- Br-modified H-Si(111) (originally one H on each top Si, 0.9 Br/nm² in place of H), recoil ejection of Br from the surface, 4.775 eV primary knock-on atom Br in the topmost position, 1 Br–Si bond to the slab, directed along the normal toward vacuum, 1.15 nm² cell, 0 K, one simulation: r²SCAN molecular dynamics greatest force pulling the Br back 2.28 eV/Å, rise of the Br at the greatest force 0.73 Å, angle of its flight from the normal (as the Br comes clear) 0 degrees, kinetic energy of its lateral motion (as the Br comes clear) 0.00 eV, kinetic energy of the slab (as the Br comes clear) 0.37 eV, largest displacement in the slab (as the Br comes clear) 0.28 Å